PBEsol run on Si: silicon with 1 C, 1 O and 2 Si added, structure 442e41 finished: ΔE vs. initial structure = -0.06 eV